Calculated properties

- monoclinic Cl₅FRb₃Rh in Cm: rev-vdW-DF2 (remark: doubtful: it includes the strain energy of another functional's geometry) mixing enthalpy with respect to P-3m1 Rb₃RhCl₆ and P-3m1 Rb₃RhF₆ 5.871 meV atom⁻¹